Calculated properties

wurtzite AlN in P63mc, Li on Al's site, charge -2, no free-carrier scattering, 1e20 defects/cm³ by PBEsol (partly with r²SCAN force constants) + T-matrix and Boltzmann transport (remark: the same calculation in r2SCAN missed its lab check on dopants that give free carriers) => mean inverse phonon lifetime at 2 THz from the defect mass difference alone 0.069 ns⁻¹, mean inverse phonon lifetime at 3 THz from the defect mass difference alone 0.33 ns⁻¹, mean inverse phonon lifetime at 4 THz from the defect mass difference alone 1.0 ns⁻¹, mean inverse phonon lifetime at 6 THz from the defect mass difference alone 5.0 ns⁻¹, mean inverse phonon lifetime at 8 THz from the defect mass difference alone 26 ns⁻¹, mean inverse phonon lifetime at 12 THz from the defect mass difference alone 92 ns⁻¹
zinc-blende GaAs in F4̄3m, Ba(Ga) defect, defect charge -1, Ba in a relaxed off-site position, scattering by free carriers excluded, 1e20 defects per cm³ by r²SCAN + T-matrix and Boltzmann transport (remark: this method missed its lab check on dopants that give free carriers; rough, as an atom is too loosely held to be harmonic) => mean inverse phonon lifetime at 0.5 THz from the defect mass difference alone 0.011 ns⁻¹, mean inverse phonon lifetime at 1 THz from the defect mass difference alone 0.26 ns⁻¹, mean inverse phonon lifetime at 1.5 THz from the defect mass difference alone 3.2 ns⁻¹, mean inverse phonon lifetime at 2 THz from the defect mass difference alone 29 ns⁻¹, mean inverse phonon lifetime at 3 THz from the defect mass difference alone 15 ns⁻¹, mean inverse phonon lifetime at 4 THz from the defect mass difference alone 3.8 ns⁻¹
diamond (C), Na(C) defect, defect conc. 1E20/cm3, q = +1, 2 unpaired e⁻, excl. free-carrier scattering by HSE06 (partly with r²SCAN force constants) + T-matrix and Boltzmann transport (remark: the same calculation in r2SCAN missed its lab check on dopants that give free carriers; leaves out scattering by the defect's spin or reorientation; rough, as its spin state depends on the k-points) => mean inverse phonon lifetime at 4 THz from the defect mass difference alone 0.036 ns⁻¹, mean inverse phonon lifetime at 6 THz from the defect mass difference alone 0.20 ns⁻¹, mean inverse phonon lifetime at 8 THz from the defect mass difference alone 0.75 ns⁻¹, mean inverse phonon lifetime at 12 THz from the defect mass difference alone 6.8 ns⁻¹, mean inverse phonon lifetime at 16 THz from the defect mass difference alone 46 ns⁻¹, mean inverse phonon lifetime at 24 THz from the defect mass difference alone 43 ns⁻¹
monoclinic ZrO₂ in P2₁/c, B(Zr) defect, q = -1, B relaxed into a vacancy–B_i-like complex, phonon–electron scattering omitted, n_def = 1 × 10^20 cm^-3 by r²SCAN + T-matrix and Boltzmann transport (remark: this method missed its lab check on dopants that give free carriers; the host's anharmonic force constants fit less well than usual) => mean inverse phonon lifetime at 1.5 THz from the defect mass difference alone 0.35 ns⁻¹, mean inverse phonon lifetime at 2 THz from the defect mass difference alone 1.0 ns⁻¹, mean inverse phonon lifetime at 3 THz from the defect mass difference alone 5.4 ns⁻¹, mean inverse phonon lifetime at 4 THz from the defect mass difference alone 15 ns⁻¹, mean inverse phonon lifetime at 6 THz from the defect mass difference alone 66 ns⁻¹, mean inverse phonon lifetime at 8 THz from the defect mass difference alone 59 ns⁻¹
3C-SiC in F4̄3m, Hf(C) defect, zero net charge, vacancy-interstitial-type complex with hafnium off-center, concentration 1x10^20 cm^-3 by HSE06 (partly with r²SCAN force constants) + T-matrix and Boltzmann transport (remark: the same calculation in r2SCAN missed its lab check; from a small supercell, whose images affect the defect strongly) => mean inverse phonon lifetime at 2 THz from the defect mass difference alone 3.7 ns⁻¹, mean inverse phonon lifetime at 3 THz from the defect mass difference alone 44 ns⁻¹, mean inverse phonon lifetime at 4 THz from the defect mass difference alone 630 ns⁻¹, mean inverse phonon lifetime at 6 THz from the defect mass difference alone 150 ns⁻¹, mean inverse phonon lifetime at 8 THz from the defect mass difference alone 68 ns⁻¹, mean inverse phonon lifetime at 12 THz from the defect mass difference alone 78 ns⁻¹
zinc-blende GaP, vanadium substituting for Ga, neutral defect with 2 unpaired electrons, concentration 1 × 10²⁰ cm⁻³ by r²SCAN + T-matrix and Boltzmann transport (remark: this method missed its lab check; leaves out scattering by the defect's spin or reorientation) => mean inverse phonon lifetime at 0.5 THz from the defect mass difference alone 0.00066 ns⁻¹, mean inverse phonon lifetime at 1 THz from the defect mass difference alone 0.012 ns⁻¹, mean inverse phonon lifetime at 1.5 THz from the defect mass difference alone 0.070 ns⁻¹, mean inverse phonon lifetime at 2 THz from the defect mass difference alone 0.30 ns⁻¹, mean inverse phonon lifetime at 3 THz from the defect mass difference alone 4.3 ns⁻¹
cubic BAs in F4̄3m, H(As) defect, neutral, H relaxed off-center, defect concentration 1 × 10²⁰ cm⁻³ by PBEsol (partly with r²SCAN force constants) + T-matrix and Boltzmann transport (remark: the same calculation in r2SCAN missed its lab check; from a small supercell, whose images affect the defect strongly) => mean inverse phonon lifetime at 1.5 THz from the defect mass difference alone 0.22 ns⁻¹, mean inverse phonon lifetime at 2 THz from the defect mass difference alone 0.65 ns⁻¹, mean inverse phonon lifetime at 3 THz from the defect mass difference alone 3.0 ns⁻¹, mean inverse phonon lifetime at 4 THz from the defect mass difference alone 10 ns⁻¹, mean inverse phonon lifetime at 6 THz from the defect mass difference alone 51 ns⁻¹, mean inverse phonon lifetime at 8 THz from the defect mass difference alone 55 ns⁻¹
monoclinic HfO₂ in P2₁/c, W(Hf) defect, q = +2, defect density 1×10²⁰ cm⁻³, without phonon-carrier scattering by PBEsol (partly with r²SCAN force constants) + T-matrix and Boltzmann transport (remark: the same calculation in r2SCAN missed its lab check on dopants that give free carriers; the change in the bonds probably reaches beyond the atoms calculated; the host's anharmonic force constants fit less well than usual) => mean inverse phonon lifetime at 1.5 THz from the defect mass difference alone 0.0013 ns⁻¹, mean inverse phonon lifetime at 2 THz from the defect mass difference alone 0.0051 ns⁻¹, mean inverse phonon lifetime at 3 THz from the defect mass difference alone 0.045 ns⁻¹, mean inverse phonon lifetime at 4 THz from the defect mass difference alone 0.13 ns⁻¹, mean inverse phonon lifetime at 6 THz from the defect mass difference alone 0.16 ns⁻¹, mean inverse phonon lifetime at 8 THz from the defect mass difference alone 0.032 ns⁻¹
wurtzite BeO in P6₃mc, Ge(Be) defect, defect conc. 1E20/cm³, charge 0 by r²SCAN + T-matrix and Boltzmann transport (remark: this method missed its lab check) => mean inverse phonon lifetime at 3 THz from the defect mass difference alone 4.4 ns⁻¹, mean inverse phonon lifetime at 4 THz from the defect mass difference alone 27 ns⁻¹, mean inverse phonon lifetime at 6 THz from the defect mass difference alone 390 ns⁻¹, mean inverse phonon lifetime at 8 THz from the defect mass difference alone 94 ns⁻¹, mean inverse phonon lifetime at 12 THz from the defect mass difference alone 51 ns⁻¹, mean inverse phonon lifetime at 16 THz from the defect mass difference alone 64 ns⁻¹
zinc-blende InP in F-43m, Mg on In's site, charge -1, no free-carrier scattering, 1e20 defects/cm³ by HSE06 (partly with r²SCAN force constants) + T-matrix and Boltzmann transport (remark: the same calculation in r2SCAN missed its lab check on dopants that give free carriers; the change in the bonds probably reaches beyond the atoms calculated) => mean inverse phonon lifetime at 0.5 THz from the defect mass difference alone 0.027 ns⁻¹, mean inverse phonon lifetime at 1 THz from the defect mass difference alone 0.48 ns⁻¹, mean inverse phonon lifetime at 1.5 THz from the defect mass difference alone 2.9 ns⁻¹, mean inverse phonon lifetime at 2 THz from the defect mass difference alone 13 ns⁻¹, mean inverse phonon lifetime at 3 THz from the defect mass difference alone 73 ns⁻¹
zinc-blende AlAs in F-43m, Ti on Al's site, charge +1, no free-carrier scattering, 1e20 defects/cm³ by PBEsol (partly with r²SCAN force constants) + T-matrix and Boltzmann transport (remark: the same calculation in r2SCAN missed its lab check on dopants that give free carriers) => mean inverse phonon lifetime at 0.5 THz from the defect mass difference alone 0.0016 ns⁻¹, mean inverse phonon lifetime at 1 THz from the defect mass difference alone 0.031 ns⁻¹, mean inverse phonon lifetime at 1.5 THz from the defect mass difference alone 0.23 ns⁻¹, mean inverse phonon lifetime at 2 THz from the defect mass difference alone 1.7 ns⁻¹, mean inverse phonon lifetime at 3 THz from the defect mass difference alone 5.7 ns⁻¹, mean inverse phonon lifetime at 4 THz from the defect mass difference alone 4.3 ns⁻¹
zinc-blende GeSi in F-43m, Al on Si's site, ordered model, charge -1, no free-carrier scattering, 1e20 defects/cm³ by PBEsol (partly with r²SCAN force constants) + T-matrix and Boltzmann transport (remark: the same calculation in r2SCAN missed its lab check on dopants that give free carriers; the change in the bonds probably reaches beyond the atoms calculated; the real, disordered material conducts heat much less well) => mean inverse phonon lifetime at 0.5 THz from the defect mass difference alone 2.8e-06 ns⁻¹, mean inverse phonon lifetime at 1 THz from the defect mass difference alone 4.8e-05 ns⁻¹, mean inverse phonon lifetime at 1.5 THz from the defect mass difference alone 0.00029 ns⁻¹, mean inverse phonon lifetime at 2 THz from the defect mass difference alone 0.0015 ns⁻¹, mean inverse phonon lifetime at 3 THz from the defect mass difference alone 0.016 ns⁻¹, mean inverse phonon lifetime at 4 THz from the defect mass difference alone 0.013 ns⁻¹
cubic In₂O₃, Mo(In) defect, C2 site of the In sublattice, net charge +3, 1x10^20 defects per cm^3, ignoring scattering by free electrons and holes by r²SCAN + T-matrix and Boltzmann transport (remark: this method missed its lab check on dopants that give free carriers) => mean inverse phonon lifetime at 0.5 THz from the defect mass difference alone 0.00042 ns⁻¹, mean inverse phonon lifetime at 1 THz from the defect mass difference alone 0.0067 ns⁻¹, mean inverse phonon lifetime at 1.5 THz from the defect mass difference alone 0.036 ns⁻¹, mean inverse phonon lifetime at 2 THz from the defect mass difference alone 0.12 ns⁻¹, mean inverse phonon lifetime at 3 THz from the defect mass difference alone 0.86 ns⁻¹, mean inverse phonon lifetime at 4 THz from the defect mass difference alone 3.3 ns⁻¹
alpha-Al2O3 in R-3c, As on Al's site, neutral, 1e20 defects/cm³ by PBEsol (partly with r²SCAN force constants) + T-matrix and Boltzmann transport (remark: the same calculation in r2SCAN missed its lab check) => mean inverse phonon lifetime at 2 THz from the defect mass difference alone 0.30 ns⁻¹, mean inverse phonon lifetime at 3 THz from the defect mass difference alone 2.1 ns⁻¹, mean inverse phonon lifetime at 4 THz from the defect mass difference alone 11 ns⁻¹, mean inverse phonon lifetime at 6 THz from the defect mass difference alone 150 ns⁻¹, mean inverse phonon lifetime at 8 THz from the defect mass difference alone 77 ns⁻¹, mean inverse phonon lifetime at 12 THz from the defect mass difference alone 36 ns⁻¹
monoclinic Ga₂O₃, C(O) defect, three-coordinate oxygen site adjoining two Ga-centered tetrahedra, defect charge +4, carbon displaced on relaxation, akin to a vacancy-interstitial complex, scattering by free carriers excluded, 1 × 10^20 defects per cm³ by r²SCAN + T-matrix and Boltzmann transport (remark: this method missed its lab check on dopants that give free carriers; the longest shear waves are probably too slow; rough, as a distortion around the defect is nearly unstable) => mean inverse phonon lifetime at 1 THz from the defect mass difference alone 0.00024 ns⁻¹
ZnInGaO₄ in R3m, Zr(Zn) defect, ordered host, 1×10²⁰ defects per cm³ in charge state +2, excluding free-carrier scattering by r²SCAN + T-matrix and Boltzmann transport (remark: this method missed its lab check on dopants that give free carriers; the real, disordered material conducts heat much less well) => mean inverse phonon lifetime at 0.5 THz from the defect mass difference alone 0.00082 ns⁻¹, mean inverse phonon lifetime at 1 THz from the defect mass difference alone 0.015 ns⁻¹, mean inverse phonon lifetime at 1.5 THz from the defect mass difference alone 0.092 ns⁻¹, mean inverse phonon lifetime at 2 THz from the defect mass difference alone 0.47 ns⁻¹, mean inverse phonon lifetime at 3 THz from the defect mass difference alone 7.2 ns⁻¹, mean inverse phonon lifetime at 4 THz from the defect mass difference alone 16 ns⁻¹
BN in F4̄3m, Si(B) defect, q = +1, defect density 1×10²⁰ cm⁻³, without phonon-carrier scattering by PBEsol (partly with r²SCAN force constants) + T-matrix and Boltzmann transport (remark: the same calculation in r2SCAN missed its lab check on dopants that give free carriers) => mean inverse phonon lifetime at 3 THz from the defect mass difference alone 0.047 ns⁻¹, mean inverse phonon lifetime at 4 THz from the defect mass difference alone 0.16 ns⁻¹, mean inverse phonon lifetime at 6 THz from the defect mass difference alone 1.1 ns⁻¹, mean inverse phonon lifetime at 8 THz from the defect mass difference alone 4.9 ns⁻¹, mean inverse phonon lifetime at 12 THz from the defect mass difference alone 75 ns⁻¹, mean inverse phonon lifetime at 16 THz from the defect mass difference alone 75 ns⁻¹
wurtzite GaN in P6₃mc, Li(Ga) defect, q = -2, defect density 1×10²⁰ cm⁻³, without phonon-carrier scattering by r²SCAN + T-matrix and Boltzmann transport (remark: this method missed its lab check on dopants that give free carriers) => mean inverse phonon lifetime at 1 THz from the defect mass difference alone 0.035 ns⁻¹, mean inverse phonon lifetime at 1.5 THz from the defect mass difference alone 0.17 ns⁻¹, mean inverse phonon lifetime at 2 THz from the defect mass difference alone 0.51 ns⁻¹, mean inverse phonon lifetime at 3 THz from the defect mass difference alone 2.3 ns⁻¹, mean inverse phonon lifetime at 4 THz from the defect mass difference alone 7.1 ns⁻¹, mean inverse phonon lifetime at 6 THz from the defect mass difference alone 45 ns⁻¹
wurtzite ZnO, Na(Zn) defect, q = -1, defect density 1×10²⁰ cm⁻³, without phonon-carrier scattering by PBEsol (partly with r²SCAN force constants) + T-matrix and Boltzmann transport (remark: the same calculation in r2SCAN missed its lab check on dopants that give free carriers; the longest shear waves are probably too slow) => mean inverse phonon lifetime at 0.5 THz from the defect mass difference alone 0.0052 ns⁻¹, mean inverse phonon lifetime at 1 THz from the defect mass difference alone 0.075 ns⁻¹